Calculated properties

When Cd incorporated on the Li sublattice (Cd_Li) (site 2 of 2) in rhombohedral Li2CaPbCl6 (R3) (1/8 substitution) is calculated with CAM-B3LYP, the theoretical occupied-unoccupied gap is 3.747 eV, the net spin magnetic moment per cell is 1 μB and the maximum atom-resolved spin moment is 0.248 μB. We ran r2SCAN+D3(BJ)-ATM on Ta incorporated on the Hf sublattice (Ta_Hf) in orthorhombic CuBiHfS4 (Imma) (1/4 substitution) and found that its theoretical occupied-unoccupied gap is 0.000 eV.